| Compound | Space group | Case | Method | Distance from the Fe atom to its nearest neighbour, Se (charge +1) [Å] | Displacement of the Fe atom from the lattice site (charge +1) [Å] | Distance from the Fe atom to its nearest neighbour, Se (charge 0) [Å] | Displacement of the Fe atom from the lattice site (charge 0) [Å] |
|---|---|---|---|---|---|---|---|
| MgZn₃Se₄ | #215 | Fe_Mg, ordered phase of the alloy | DFT-HSE06 | 2.42 | 0.00 | 2.48 | 0.00 |